DFT results

PET-MAD-S 1.6+D3(BJ) (machine-learned potential) gives GaAl2N3 (space group Imm2) ((001) plane strained biaxially by -2%) a volume of 10.4 Å³ per atom.